* β-silicon nitride, point defect S_N, 2c Wyckoff site, 3 Si neighbors, mean distance 1.73 Å: DFT (r2SCAN) Q_Bader(S), q = +1 -1.62 e, Q_Bader(S), q = -1 -1.52 e